First-principles data

[HSE06] X2 phase yttrium orthosilicate, V(O), site 8f at 0.09 0.5 0.14 (remark: further charges may be stable): transition level above valence band (+2/0) = 3.71 eV, transition level below conduction band (+2/0) = 2.79 eV, transition level above valence band (0/-1) = 6.14 eV, transition level below conduction band (0/-1) = 0.36 eV
[HSE06] matlockite-type neodymium oxychloride, Se(Cl) (remark: 4f levels left out): transition level above valence band (0/-1) = 1.95 eV, transition level below conduction band (0/-1) = 4.11 eV